Calculated properties

Calculations on one Pd atom on free-standing pristine monolayer 1T-ZrS2 (where it lands, in a periodic sheet of 48 atoms) with HSE06+rVV10 on r²SCAN+rVV10 geometries yield a HOMO energy relative to the vacuum level on the atom's side of -6.74 eV and an absolute LUMO level on the vacuum scale, atom side of -4.96 eV.
With HSE06+rVV10 on r²SCAN+rVV10 geometries, we obtain for single Sr atom on freestanding pristine monolayer 1H-WS₂ (adsorption site, 81-atom periodic sheet) (remark: the spin state depends on the k-mesh) a HOMO energy relative to the vacuum level on the atom's side of -3.54 eV and an absolute LUMO level on the vacuum scale, atom side of -3.30 eV.
With r²SCAN+rVV10, we obtain for a lone Cu atom on unsupported monolayer 1H-MoS₂ with one S vacancy on the upper face, under 4% in-plane biaxial tension (at the site where it settles coming from above, 80 atoms per repeat unit of the sheet) a HOMO energy relative to the vacuum level on the atom's side of -5.54 eV and an absolute LUMO level on the vacuum scale, atom side of -5.19 eV.
Calculations on isolated Hf atom on defective free-standing ML 1H-MoS₂ (one V_S, upper S sublayer) (at the site where it settles coming from above, 80 atoms per repeat unit of the sheet) with HSE06+rVV10 on r²SCAN+rVV10 geometries yield a HOMO energy relative to the vacuum level on the atom's side of -5.87 eV and an absolute LUMO level on the vacuum scale, atom side of -3.91 eV.
Calculations on Cd (single atom) / free-standing 1L h-BN with one V_B (adsorption site, 71-atom periodic sheet) with HSE06+rVV10 on r²SCAN+rVV10 geometries yield a HOMO energy relative to the vacuum level on the atom's side of -5.52 eV and an absolute LUMO level on the vacuum scale, atom side of -4.46 eV.
With r²SCAN+rVV10, we obtain for one Bi adatom on freestanding monolayer h-BN with a ring vacancy of six atoms whose 6 edge atoms each bear one H (adsorption site, 72-atom periodic sheet) a HOMO energy relative to the vacuum level on the atom's side of -5.49 eV and an absolute LUMO level on the vacuum scale, atom side of -2.91 eV.
With HSE06+rVV10 on r²SCAN+rVV10 geometries, we obtain for one Pt adatom on freestanding monolayer h-BN with a ring vacancy of six atoms whose 6 edge atoms each bear one H (adsorption site, 72-atom periodic sheet) a HOMO energy relative to the vacuum level on the atom's side of -5.84 eV and an absolute LUMO level on the vacuum scale, atom side of -2.95 eV.
Calculations on one Bi atom on free-standing pristine monolayer 1T-ZrS2 (where it lands, in a periodic sheet of 48 atoms) with HSE06+rVV10 on r²SCAN+rVV10 geometries (remark: the spin state depends on the k-mesh) yield a HOMO energy relative to the vacuum level on the atom's side of -4.80 eV and an absolute LUMO level on the vacuum scale, atom side of -4.53 eV.
With r²SCAN+rVV10, we obtain for single Fe atom on freestanding pristine monolayer 1H-WS₂ (adsorption site, 81-atom periodic sheet) a HOMO energy relative to the vacuum level on the atom's side of -4.78 eV and an absolute LUMO level on the vacuum scale, atom side of -3.75 eV.
With r²SCAN+rVV10, we obtain for isolated Na atom on substrate-free 1H-WSe₂ single layer with two side-by-side through-thickness Se divacancies (adsorption site, 77-atom periodic sheet) a HOMO energy relative to the vacuum level on the atom's side of -4.62 eV and an absolute LUMO level on the vacuum scale, atom side of -4.14 eV.
Calculations on one Rh atom on free-standing monolayer GaS with one S vacancy in the upper face (where it lands from above, in a periodic sheet of 63 atoms) with HSE06+rVV10 on r²SCAN+rVV10 geometries yield a HOMO energy relative to the vacuum level on the atom's side of -6.41 eV and an absolute LUMO level on the vacuum scale, atom side of -5.12 eV.
Calculations on one Ga atom on free-standing pristine monolayer 1T-HfSe2 (where it lands, in a periodic sheet of 48 atoms) with HSE06+rVV10 on r²SCAN+rVV10 geometries (remark: the spin state depends on the k-mesh) yield a HOMO energy relative to the vacuum level on the atom's side of -4.77 eV and an absolute LUMO level on the vacuum scale, atom side of -4.54 eV.
Calculations on single Au adatom on a free-standing h-BN monolayer containing a divacancy (adsorption site, 70-atom periodic sheet) with HSE06+rVV10 on r²SCAN+rVV10 geometries yield a HOMO energy relative to the vacuum level on the atom's side of -6.22 eV and an absolute LUMO level on the vacuum scale, atom side of -5.08 eV.
Calculations on one Na atom on an unsupported 1H-MoS₂ monolayer in which a single Mo is replaced with Nb (adsorption site, 81-atom periodic sheet) with r²SCAN+rVV10 yield a HOMO energy relative to the vacuum level on the atom's side of -5.34 eV and an absolute LUMO level on the vacuum scale, atom side of -3.58 eV.
With HSE06+rVV10 on r²SCAN+rVV10 geometries, we obtain for one Sr atom on free-standing monolayer 1H-MoS2 with one Mo vacancy (where it lands, in a periodic sheet of 80 atoms) a HOMO energy relative to the vacuum level on the atom's side of -4.85 eV and an absolute LUMO level on the vacuum scale, atom side of -4.01 eV.
With r²SCAN+rVV10, we obtain for a lone Ni atom on unsupported monolayer 1H-MoS₂ with one S vacancy on the upper face, under 6% in-plane biaxial tension (at the site where it settles coming from above, 80 atoms per repeat unit of the sheet) a HOMO energy relative to the vacuum level on the atom's side of -5.67 eV and an absolute LUMO level on the vacuum scale, atom side of -5.22 eV.